Calculated properties

crystal & symmetry & case & theory & result \\
\hline
WMoO₆(0 1 1) slab & #38 & - & r2SCAN & E_surf 0.42 J m⁻² \\
SrSi7P10 & P1 & - & r2SCAN & hydrogenic acceptor ionization energy E_A 104.0 meV; effective acceptor Bohr radius a_A 4.1 Å; E_b (hydrogenic donor) 26.2 meV; hydrogenic donor radius 16.2 Å; effective static dielectric constant seen by a point charge 16.5 \\
Fe₅Co₃ & #229 & - & r2SCAN & formation energy of the most stable exchange antisite pair 0.06 eV \\
GdNi₅(20-21) slab & #191 & - & r2SCAN & work function Φ 3.88 eV \\
La₄PtO₈(1 3 1) slab & #65 & - & r2SCAN+U+rVV10 & valence band maximum below the vacuum level 5.40 eV \\
Nb4NiSn2 & I4/mcm & - & r2SCAN & bulk elastic modulus 115 GPa \\
Ag₈Hg₁₆AuIn₇Se₃₂ & #1 & - & r2SCAN+rVV10 & ρ_calc 7.07 g/cc; decomposition energy (negative if stable) 46 meV/atom; cohesive energy 2.59 eV per atom; electronic density of states at the Fermi level N(E_F) 0.12 per eV per atom \\
Sr₅Nb₄O₁₅ & #164 & - & r2SCAN+rVV10 & elastic shear modulus 62 GPa; tensile modulus 162 GPa \\
La₆UO₁₂(0001) slab & #148 & - & r2SCAN+rVV10 & E_surf 0.85 J m⁻² \\
Ni2GaS3 & Pnma & (100) surface & r2SCAN & work function Φ 5.47 eV \\
TaW(1 1 1) slab & #65 & - & r2SCAN & E_surf 3.02 J m⁻² \\
Ge₂AsTe₆ & #15 & - & r2SCAN+rVV10 & formation energy from the elements 0.06 eV per atom \\
orthorhombic Cu₂GeSe₃(0 1 0) slab & - & - & RPBE & energy of oxygen adsorption with the revised Perdew–Burke–Ernzerhof (RPBE) functional 2.19 eV; RPBE adsorption energy of OH 1.20 eV; RPBE adsorption energy of O relative to that of OH 0.99 eV \\
Cu₇Sb & #11 & - & r2SCAN & computed electronic band gap 0.00 eV \\
BaBi2O4 & C2/m & - & DD-RSH-CAM with spin-orbit coupling & computed energy by which the lowest direct gap exceeds the band gap with the DD-RSH-CAM functional 0.14 eV \\
MgHg₄Te₅(1 0 0) slab & #119 & - & HSE06, as a correction to r2SCAN+rVV10 & HSE06-calculated ionization energy (IE) 5.32 eV; HSE06 electron affinity 4.73 eV \\
Ti₃S(1 3 0) slab & #63 & - & r2SCAN & E_surf 1.77 J m⁻² \\
Ag₂AlBSe₄ & #82 & - & HSE06 & magnetic moment 0.00 μB/atom \\
Sb₄Se₃S₃ & #26 & scheme: MBD-FI, parts: chains & HSE06 without dispersion (on r2SCAN+rVV10's structures) & binding energy E_b between chains in HSE06 without van der Waals corrections 144 meV/Å \\
V₂W₅Mo₅ & #12 & - & r2SCAN & magnetic moment 0.00 μB/atom \\
ScGa₃N₄ & #8 & - & r2SCAN & elastic shear modulus 80 GPa; tensile modulus 208 GPa \\
WIr₂ & #62 & - & r2SCAN, from the Fermi surface & mean intraband plasma frequency 2.85 eV \\
YPd2Si2 & I4/mmm & - & r2SCAN+rVV10 & formation energy from the elements -0.99 eV per atom \\
La2SbBr2 & R-3m & (0001) surface & r2SCAN+rVV10 & E_surf 0.10 J m⁻² \\